Computed values

- lithium uranium nitride LiUN2 in I41/amd, (001) slab, 11.0 Å thin film: HSE06 ionisation energy 3.1 eV
- HfSSe in C2/c, two-dimensional crystal, 2-layer-thick film: r²SCAN+D3(BJ) ionisation energy 6.2 eV
- sodium chromium fluoride Na2CrF4 in P21/c, (010) slab, 18.7 Å thin film: r²SCAN+rVV10 ionisation energy 2.7 eV
- In6S3Se2Te in Cm, two-dimensional crystal, 1 layer thick: LDA (remark: doubtful) ionisation energy 6.0 eV
- zirconium disulfide, two-dimensional crystal: MS0 ionisation energy 6.8 eV
- scandium manganese nickel oxide Sc2MnNiO6 in P21/c, (010) slab, 10.7 Å thin film: HSE06 (remark: not the ground state) ionisation energy 6.9 eV
- Ag2In2GeO6 in C2/m, (110) surface, 9.4 Å film: PBEsol ionisation energy 4.9 eV
- (010)-oriented ordered Hg0.6Zn0.4Se0.4Te0.6 surface in Cm, 8.7 Å thin film: PBEsol+D3(BJ) ionisation energy 5.2 eV
- (001)-oriented GeO6Ti2 surface in P42/mnm, 13.2 Å thin film: r2SCAN ionisation energy 6.1 eV
- lithium strontium tin selenide Li2SrSnSe4 in I-42m, (100) slab, 10.5 Å thin film: TASK ionisation energy 6.6 eV
- francium tin arsenide FrSnAs in P63mc, (10-10) slab, 7.3 Å thin film: HSE06 ionisation energy 3.0 eV
- barium tin oxide BaSn2O3 in C2/c, (110) slab, 10.0 Å thin film: HSE06 ionisation energy 4.3 eV